When Ba3Pt2Sb3 (Cmcm) is calculated with r2SCAN+rVV10, the mean Bader charge (Ba) is 1.30 e, the mean Bader charge (Pt) is -1.11 e and the mean Bader charge (Sb) is -0.56 e.
When O7Pr3Ru (Amm2, No. 38) is calculated with r2SCAN, the mean spins with what they induce (Ru) is 3 μB.
We ran r2SCAN on Co4Ge2Zr (P42/mnm, No. 136) (remark: metallic, and in good metals electrons carry most of the heat) and found that its bulk over shear modulus is 2.88, its longitudinal sound speed is 5.49 km/s, its transverse sound speed is 2.67 km/s, its mean sound speed is 3.00 km/s, its Debye temperature is 377 K and its minimum lattice thermal conductivity is 1.1 W/(m K).
When AgCl6K2V (C2/m, No. 12) is calculated with r2SCAN+U+rVV10, the field gradient Vzz (V) is -6.47 ×10²¹ V/m², the field gradient's asymmetry (V) is 0.74, the quadrupole coupling size (V) is 8.13 MHz and the highest NQR line (V) is 1.64 MHz.